ordered Hf0.5Ti0.5FeH [Amm2], -0.8% isotropic strain within the (001) plane by PBE → longest distance from Hf to its first shell of neighbours 2.365 Å, strain normal to the (001) plane 0.788 %
Hf2Ti3N5 [Immm] by r2SCAN → longest distance from Hf to its first shell of neighbours 2.249 Å
ordered Hf0.5Ti0.5O2 [P2_1/m], uniaxially strained by +2.4% along [010] by PBEsol → longest distance from Hf to its first shell of neighbours 2.296 Å, mean transverse strain -0.516 %
hafnium silicate [Cmmm] by PBE → longest distance from Hf to its first shell of neighbours 2.116 Å
ordered Hf0.5Ti0.5N [Pmmn], P = 4.5 GPa by PBE → longest distance from Hf to its first shell of neighbours 2.228 Å, change in volume -1.655 %
HfSnS2Se2 [Pm], uniaxially strained by +2% along [001] by PBE+D3(BJ) → longest distance from Hf to its first shell of neighbours 2.766 Å, mean transverse strain -0.512 %
Hf4C3N [Cmmm], uniaxially strained by -1.5% along [100] by PBEsol → longest distance from Hf to its first shell of neighbours 2.299 Å, mean transverse strain 0.300 %
ordered Zr0.25Hf0.5Ti0.25S2 [C222], uniaxially strained by +3% along [001] by PBE → longest distance from Hf to its first shell of neighbours 2.539 Å, mean transverse strain -1.213 %